Within DFT (PBE), rhombohedral ordered Na₀.₅Li₀.₅Ta₀.₅Nb₀.₅O₃ (R3) (under uniaxial strain of +1% in the [11̄00] direction) is found to have a calculated smallest direct gap of 3.168 eV. rhombohedral SnSi₆C₇ (R3m) was studied in r2SCAN meta-GGA, where its calculated smallest direct gap equals 2.708 eV.